Simulation summary

- non-crystalline InGaZnO<sub>4</sub> formed by cooling at 3 kelvin per picosecond, Zn atom (bonded to 3 O; to 4 O without the defect; 3.22 Å from the defect) at interstitial H (charge -1; as a hydroxyl; nearest metals Ga at 2.4 Å, Ga at 2.5 Å, Zn at 2.5 Å, Ga at 2.8 Å and In at 2.8 Å): r²SCAN (remark: such values missed their lab check; a learned potential made the glass; the structure isn't a minimum in HSE06; metals trap two of the electrons, and in HSE06 such forms are almost never as stable as charge +1; includes a lasting rearrangement of the glass) ⁶⁷Zn quadrupolar coupling constant C_Q 17.7 MHz, quadrupolar asymmetry parameter η<sub>Q</sub> 0.69